First-principles data

amorphous Ga2O3, Ga atom (neighbours O at 1.87, 1.88, 1.91 and 2.05 Å; nearest metal Ga at 2.75 Å; 1.94 Å from the defect) at an O vacancy holding one H (charge 0; as H on metal; the missing O was bonded to 3 Ga; nearest metals Ga at 1.8 Å, Ga at 1.9 Å, Ga at 2.1 Å, Ga at 3.1 Å and Ga at 3.3 Å) by HSE06 on r2SCAN geometries (remark: not checked against measurements; a learned potential made the glass; this method's Ga and In couplings were 30 to 70% too small in two measured radicals; the isotropic part lacks core polarization; this form is never the stable one in HSE06) => ⁶⁹Ga isotropic hyperfine coupling constant 880 MHz, ⁶⁹Ga principal hyperfine coupling (smallest in magnitude) 846 MHz, gallium-69 principal hyperfine parameter A of intermediate magnitude 849 MHz, largest-magnitude principal value of the ⁶⁹Ga hyperfine tensor 946 MHz